DD-PBE0 on HSE06 geometries gives a Mg-for-Hf substitution paired with a C-for-O substitution in monoclinic HfO2 [P2_1/c, no. 14] (charge 0, spin 1, on the O site with 3 Hf at a mean 2.08 Å, about C1 symmetry, nucleus: Hf with 6 O at 2.03 to 2.28 Å and 1 C at 2.47 Å, 2.47 Å from the atom with the most spin) (remark: the ground state is unsure; the isotropic part lacks core polarization) an isotropic component of the ¹⁷⁷Hf hyperfine tensor of 49.2 MHz and a ¹⁷⁷Hf anisotropic hyperfine parameter b (A∥ = a + 2b) of 4.79 MHz.